{"formula": "Pb3HfTi2O9", "sg": "Pm", "xc": "HSE06 hybrid DFT", "calculated E_gap [eV]": 3.28}
{"formula": "tetragonal ordered CdS₀.₅Se₀.₅", "sg": "No. 115", "xc": "GW (G₀W₀@PBE)", "calculated E_gap [eV]": 1.56}
{"formula": "tetragonal Pb₂ZrSnO₆", "sg": "No. 99", "case": "-3.6% strain along [001], no Poisson relaxation", "xc": "DFT (PBE)", "calculated E_gap [eV]": 2.41}
{"formula": "monoclinic zirconium disulfide", "sg": "No. 14", "observed": "ZrS2 (phase not stated): band gap = 1.68 eV (single crystal, 298 K, indirect, E perpendicular to c, optical transmission)", "xc": "HSE06@PBE", "calculated E_gap [eV]": 1.55}
{"formula": "cubic CsBaI₃", "sg": "No. 221", "case": "constrained to the CsPbI₃ lattice", "xc": "AM05", "calculated E_gap [eV]": 3.93}
{"formula": "c-boron nitride", "case": "+1% biaxial strain parallel to (001)", "observed": "unstrained BN (cubic, F-43m): band gap = 6.4 eV", "xc": "GW (G₀W₀@PBE)", "calculated E_gap [eV]": 5.75}
{"formula": "trigonal ordered In₀.₂₅Ga₀.₇₅S", "sg": "No. 156", "xc": "DFT-LDA", "calculated E_gap [eV]": 0.99}
{"formula": "orthorhombic Pb₃ZrSn₂O₉", "sg": "No. 38", "xc": "SCAN", "calculated E_gap [eV]": 3.07}
{"formula": "A15 V3Ga", "sg": "Pm-3n", "case": "+3.38% shear strain between [110] and [001]", "observed": "unstrained V3Ga (β, Cr3Si type, Pm-3n): band gap = 0 eV (a metal, no gap)", "xc": "r2SCAN meta-GGA", "calculated E_gap [eV]": 0.00}
{"formula": "monoclinic Mg₂CdZnO₄", "sg": "No. 8", "xc": "DFT-LDA", "calculated E_gap [eV]": 0.69}
{"formula": "hexagonal manganese diboride", "sg": "No. 191", "case": "+1.6% (0001) biaxial strain, out-of-plane dimension fixed", "observed": "unstrained MnB2 (P6/mmm): band gap = 0 eV (a metal, no gap)", "xc": "DFT (PBEsol)", "calculated E_gap [eV]": 0.00}
{"formula": "monoclinic Sn₄SSeTe₂", "sg": "No. 6", "case": "+0.8% biaxial strain parallel to (001)", "xc": "HSE06 hybrid DFT", "calculated E_gap [eV]": 0.96}
{"formula": "monoclinic TiPt₇Si₅Ge₃", "sg": "No. 6", "case": "[100] axis strained uniaxially by +0.75%", "xc": "DFT (PBE)", "calculated E_gap [eV]": 0.00}
{"formula": "trigonal AlPN₂", "sg": "No. 156", "case": "constrained to the AlBN₂ lattice", "xc": "PBE+D3(BJ)", "calculated E_gap [eV]": 0.00}
{"formula": "tetragonal AgHgO", "sg": "No. 123", "case": "P = 2.5 GPa", "xc": "PW91", "calculated E_gap [eV]": 0.00}
{"formula": "AgLi2CuS2", "sg": "P-6m2", "case": "at 4 GPa", "xc": "PBE+D3", "calculated E_gap [eV]": 0.29}
{"formula": "orthorhombic NaLaHf₂O₆", "sg": "No. 25", "xc": "DFT (PBE)", "calculated E_gap [eV]": 3.77}
{"formula": "cubic KMgLaWO₆", "sg": "No. 216", "xc": "PBE0@PBE", "calculated E_gap [eV]": 5.35}
{"formula": "n = 2 Ruddlesden–Popper Sr₃Ti₂O₇", "observed": "band gap = 3.2 eV (layered perovskite)", "xc": "DFT (PBE)", "calculated E_gap [eV]": 1.95}
{"formula": "tetragonal Ba₈As₄OH₂", "sg": "No. 139", "xc": "AM05", "calculated E_gap [eV]": 0.54}
{"formula": "tetragonal CoPtSi₄", "sg": "No. 123", "xc": "revTPSS", "calculated E_gap [eV]": 0.00}
{"formula": "orthorhombic TaAg", "sg": "No. 65", "xc": "RPBE", "calculated E_gap [eV]": 0.00}
{"formula": "orthorhombic-I hafnium oxide", "observed": "HfO2 (phase not stated): band gap = 5.8 eV", "xc": "HSE06@PBE", "calculated E_gap [eV]": 5.86}
{"formula": "B1 calcium selenide", "case": "[001], [110] shear strain component = +1.12%", "observed": "unstrained CaSe (NaCl type, Fm-3m): band gap = 3.85 eV (single crystal, 2 K, indirect, X conduction band to Γ valence band)", "xc": "PBE+D3(BJ)", "calculated E_gap [eV]": 1.97}